DFT results

* Mo(110) (clean surface), MoCl5 adsorbed on a full inhibitor layer of FC6H4NH2 (bound by FC6H4NH2 → C6H5NF* + ½ H2; 2.6 per nm²), 1.54 nm² supercell: optB88-vdW//r2SCAN+rVV10 (remark: not checked against measurements; the adsorbed precursor is ionized, so this holds only at about one per cell) molecular ΔE_ads (negative for binding) -1.76 eV
* model native oxide of W: a-WO3, 4.1 OH nm⁻², H2O adsorbed on a full inhibitor layer of butylphosphonic acid (bound by BuPO3H2 + OH* → PC4H10O3* + H2O; 1.4 per nm²), 1.46 nm² supercell: optB88-vdW//r2SCAN+rVV10 (remark: r2SCAN+rVV10 missed its lab check on layers' densities and losses; one patch of a glass that a learned potential made) molecular ΔE_ads (negative for binding) -0.64 eV